Simulation summary

Compound & System & Functional & Remark & Result \\
\hline
reaction Mo((CH3)3CNH)((CH3)3CN)(NH2)* → Mo((CH3)3CN)2(NH2)* + H* on Mo/N-terminated β-Mo2N(001) & - & harmonic transition-state theory on optB88-vdW//rev-vdW-DF2 & the same calculation in rev-vdW-DF2 missed its lab check on barriers; the program warned about an electronic state; the barrier may be too low, as DFT didn't follow the whole path & log10 k$_f$(200 °C) in s⁻¹ 7.2; log10 k$_f$(300 °C) in s⁻¹ 8.4; log10 k$_f$(400 °C) in s⁻¹ 9.2; log10 of the reverse rate constant in s⁻¹ at 300 °C, per site at unit coverages 3.8 \\
reaction MoO$_2$F$_2$* + B* → MoO$_2$F* + BF* on the Mo(110) surface & - & harmonic transition-state theory on rev-vdW-DF2 & this method missed its lab check on barriers; the barrier may be too low, as DFT didn't follow the whole path; a lower minimum lies just before the saddle & log10 of the forward rate constant in s⁻¹ at 200 °C, per site at unit coverages 8.3; log10 of the forward rate constant in s⁻¹ at 300 °C, per site at unit coverages 9.0; log10 of the forward rate constant in s⁻¹ at 400 °C, per site at unit coverages 9.6 \\
elementary step HCOOH* → HCOO* + H* on CO-covered Rh(111) with 6.0 preadsorbed CO per nm² & 1.01 nm² cell & harmonic transition-state theory on rev-vdW-DF2 & this method missed its lab check on clean surfaces' barriers & log10 k$_f$(200 °C) in s⁻¹ 7.9; log10 k$_f$(300 °C) in s⁻¹ 8.6; log10 k$_f$(400 °C) in s⁻¹ 9.2; log10 of the reverse rate constant in s⁻¹ at 300 °C, per site at unit coverages 5.3 \\
reaction Ta(NH2)Cp(CO)* → TaCp(CO)* + NH2* on N-terminated ε-TaN(10-11) & - & harmonic transition-state theory on r2SCAN+rVV10//rev-vdW-DF2 & the same calculation in rev-vdW-DF2 missed its lab check on barriers & log10 k$_f$(200 °C) in s⁻¹ 5.1; log10 k$_f$(300 °C) in s⁻¹ 6.6; log10 k$_f$(400 °C) in s⁻¹ 7.6; log10 of the reverse rate constant in s⁻¹ at 300 °C, per site at unit coverages 0.3 \\
the reaction Ni(iPr-amd)2* → Ni(CH3CH(CH3)NC(CH3)NC(CH3)CH3)(iPr-amd)* + H* on Al/Ni-terminated NiAl(110) precovered with 0.6 iPr-amd per nm² & 1.64 nm² cell, iPr-amd: N,N'-diisopropylacetamidinate & harmonic transition-state theory on rev-vdW-DF2 & this method missed its lab check on clean surfaces' barriers; may be too fast, as any rise to the separated fragments isn't counted & log10 k$_f$(200 °C) in s⁻¹ 2.1; log10 k$_f$(300 °C) in s⁻¹ 3.9; log10 k$_f$(400 °C) in s⁻¹ 5.2; log10 of the reactive sticking probability at 300 °C, assuming no blocking by the layer -5.7 \\
CH$_3$C* → CH$_3$* + C* on W(110) & - & harmonic transition-state theory on optB88-vdW//rev-vdW-DF2 & the same calculation in rev-vdW-DF2 missed its lab check on barriers & log10 k$_f$(200 °C) in s⁻¹ -4.9; log10 k$_f$(300 °C) in s⁻¹ -1.7; log10 k$_f$(400 °C) in s⁻¹ 0.5; log10 of the reverse rate constant in s⁻¹ at 300 °C, per site at unit coverages -0.1 \\
elementary step CHCHCHC* + * → CHCHC* + CH* on Ru(0001) & - & harmonic transition-state theory on RPBE//rev-vdW-DF2 & - & log10 k$_f$(200 °C) in s⁻¹ 4.3; log10 k$_f$(300 °C) in s⁻¹ 5.9; log10 k$_f$(400 °C) in s⁻¹ 7.0; log10 of the reverse rate constant in s⁻¹ at 300 °C, per site at unit coverages 5.2 \\
CNH$_2$(a) → NH$_2$(a) + C(a), TiN(100), N/Ti termination & - & harmonic transition-state theory on r2SCAN+rVV10//rev-vdW-DF2 & the same calculation in rev-vdW-DF2 missed its lab check on barriers & log10 k$_f$(200 °C) in s⁻¹ 8.2; log10 k$_f$(300 °C) in s⁻¹ 9.2; log10 k$_f$(400 °C) in s⁻¹ 9.9; log10 of the reverse rate constant in s⁻¹ at 300 °C, per site at unit coverages 5.4 \\
CH$_2$CHCCH* ⟶ CHCHCCH* + H* at the Si-terminated (011) facet of IrSi (lattice constants b < a < c) & - & harmonic transition-state theory on r2SCAN+rVV10//rev-vdW-DF2 & the same calculation in rev-vdW-DF2 missed its lab check on barriers & log10 k$_f$(200 °C) in s⁻¹ 6.8; log10 k$_f$(300 °C) in s⁻¹ 7.9; log10 k$_f$(400 °C) in s⁻¹ 8.6; log10 of the reverse rate constant in s⁻¹ at 300 °C, per site at unit coverages 6.7; log10 of the fraction of gas-phase collisions with the surface that lead to reaction at 300 °C 0.0 \\
CN(a) → C(a) + N(a) step on a RuAl(100) slab with Al termination & - & harmonic transition-state theory on rev-vdW-DF2 & this method missed its lab check on barriers & log10 k$_f$(200 °C) in s⁻¹ -9.6; log10 k$_f$(300 °C) in s⁻¹ -6.0; log10 k$_f$(400 °C) in s⁻¹ -3.4; log10 of the reverse rate constant in s⁻¹ at 300 °C, per site at unit coverages 1.6 \\
Al(N(CH$_3$)$_2$)2Cl* → Al(N(CH$_3$)$_2$)2* + Cl* on the Al/Sc-terminated Al$_3$Sc(111) surface & - & harmonic transition-state theory on rev-vdW-DF2 & this method missed its lab check on barriers & log10 k$_f$(200 °C) in s⁻¹ 9.4; log10 k$_f$(300 °C) in s⁻¹ 10.2; log10 k$_f$(400 °C) in s⁻¹ 10.8; log10 of the reverse rate constant in s⁻¹ at 300 °C, per site at unit coverages 8.8; log10 of the fraction of gas-phase collisions with the surface that lead to reaction at 300 °C 0.0 \\
dissociation of star-shaped C4* into CCC* and C* on Ir(111) & star-C4: three bare carbon atoms around a fourth & harmonic transition-state theory on r2SCAN+rVV10//rev-vdW-DF2 & the same calculation in rev-vdW-DF2 missed its lab check on barriers & log10 k$_f$(200 °C) in s⁻¹ 6.0; log10 k$_f$(300 °C) in s⁻¹ 7.3; log10 k$_f$(400 °C) in s⁻¹ 8.2; log10 of the reverse rate constant in s⁻¹ at 300 °C, per site at unit coverages 2.4 \\
surface decomposition of SiH$_2$Br$_2$* to SiHBr$_2$* + H* on the Si termination of TiSi$_2$(111) in the C54 phase & - & harmonic transition-state theory on optB88-vdW//rev-vdW-DF2 & the same calculation in rev-vdW-DF2 missed its lab check on barriers; no saddle, as the path falls straight to the products & log10 k$_f$(200 °C) in s⁻¹ 12.4; log10 k$_f$(300 °C) in s⁻¹ 12.4; log10 k$_f$(400 °C) in s⁻¹ 12.4; log10 of the reverse rate constant in s⁻¹ at 300 °C, per site at unit coverages 7.6; log10 of the fraction of gas-phase collisions with the surface that lead to reaction at 300 °C -0.1 \\
elementary step CH$_2$OH* + * → CH$_2$* + OH* on Pt(111) & - & harmonic transition-state theory on optB88-vdW//rev-vdW-DF2 & the same calculation in rev-vdW-DF2 missed its lab check on barriers & log10 k$_f$(200 °C) in s⁻¹ -0.4; log10 k$_f$(300 °C) in s⁻¹ 2.0; log10 k$_f$(400 °C) in s⁻¹ 3.8; log10 of the reverse rate constant in s⁻¹ at 300 °C, per site at unit coverages 8.0 \\
SiH$_3$Cl* dissociation to SiH$_2$Cl* and H* on NiSi(010) with mixed Ni/Si termination (indexed with b < a < c) & - & harmonic transition-state theory on RPBE//rev-vdW-DF2 & - & log10 k$_f$(200 °C) in s⁻¹ 11.8; log10 k$_f$(300 °C) in s⁻¹ 12.1; log10 k$_f$(400 °C) in s⁻¹ 12.2; log10 of the reverse rate constant in s⁻¹ at 300 °C, per site at unit coverages 7.0; log10 of the fraction of gas-phase collisions with the surface that lead to reaction at 300 °C -2.8 \\
reaction TiCpCl* → Ti(Cp)* + Cl* on Al-terminated Al3Ti(110) & - & harmonic transition-state theory on optB88-vdW//rev-vdW-DF2 & the same calculation in rev-vdW-DF2 missed its lab check on barriers & log10 k$_f$(200 °C) in s⁻¹ 9.0; log10 k$_f$(300 °C) in s⁻¹ 9.7; log10 k$_f$(400 °C) in s⁻¹ 10.2; log10 of the reverse rate constant in s⁻¹ at 300 °C, per site at unit coverages 10.4 \\
the reaction CH3CH* → CH2CH* + H* on Mo/Si-terminated tetragonal MoSi2(110) & - & harmonic transition-state theory on rev-vdW-DF2 & this method missed its lab check on barriers & log10 k$_f$(200 °C) in s⁻¹ 7.3; log10 k$_f$(300 °C) in s⁻¹ 8.2; log10 k$_f$(400 °C) in s⁻¹ 8.9; log10 of the reverse rate constant in s⁻¹ at 300 °C, per site at unit coverages 8.7 \\
IrI$_2$* → IrI* + I* on Al/Ir-terminated IrAl(110) & - & harmonic transition-state theory on optB88-vdW//rev-vdW-DF2 & the same calculation in rev-vdW-DF2 missed its lab check on barriers & log10 k$_f$(200 °C) in s⁻¹ 6.2; log10 k$_f$(300 °C) in s⁻¹ 7.4; log10 k$_f$(400 °C) in s⁻¹ 8.2; log10 of the reverse rate constant in s⁻¹ at 300 °C, per site at unit coverages 10.5 \\
the reaction SiClOC(CH3)(CHC(CH3)(O))* → SiOC(CH3)(CHC(CH3)(O))* + Cl* on Si-terminated PtSi(011) (axes b < a < c) & - & harmonic transition-state theory on optB88-vdW//rev-vdW-DF2 & the same calculation in rev-vdW-DF2 missed its lab check on barriers & log10 k$_f$(200 °C) in s⁻¹ 7.7; log10 k$_f$(300 °C) in s⁻¹ 8.5; log10 k$_f$(400 °C) in s⁻¹ 9.1; log10 of the reverse rate constant in s⁻¹ at 300 °C, per site at unit coverages 8.6 \\
B–N bond scission of BN* to B* + N* over the Si termination of CoSi$_2$(111) & - & harmonic transition-state theory on optB88-vdW//rev-vdW-DF2 & the same calculation in rev-vdW-DF2 missed its lab check on barriers; the saddle has no imaginary mode on a rigid slab & log10 k$_f$(200 °C) in s⁻¹ -7.7; log10 k$_f$(300 °C) in s⁻¹ -4.1; log10 k$_f$(400 °C) in s⁻¹ -1.6 \\
surface decomposition of SiH$_2$OCH$_3$* to SiHOCH$_3$* + H* on the Si termination of NbSi$_2$(10$\bar{1}$2) & - & harmonic transition-state theory on RPBE//rev-vdW-DF2 & the surface itself rearranges & log10 k$_f$(200 °C) in s⁻¹ 9.8; log10 k$_f$(300 °C) in s⁻¹ 10.5; log10 k$_f$(400 °C) in s⁻¹ 10.9; log10 of the reverse rate constant in s⁻¹ at 300 °C, per site at unit coverages 6.7 \\
Ni(CH$_2$CHCH$_2$)$_2$* dissociation to Ni(CH$_2$CHCH$_2$)(CH$_2$CHCH)* + H* on Ni-terminated δ-Ni$_2$Si(100) (cell axes ordered b < a < c) & - & harmonic transition-state theory on RPBE//rev-vdW-DF2 & - & log10 k$_f$(200 °C) in s⁻¹ 7.5; log10 k$_f$(300 °C) in s⁻¹ 8.5; log10 k$_f$(400 °C) in s⁻¹ 9.2; log10 of the reverse rate constant in s⁻¹ at 300 °C, per site at unit coverages 8.5; log10 of the fraction of gas-phase collisions with the surface that lead to reaction at 300 °C -0.1 \\